* La4Ag3Cu in P4/mmm, (110) surface, 10.5 Å film: LDA (remark: doubtful) density of states N(E) averaged over approximately E_F ± 0.2 eV 1.089 states/eV per atom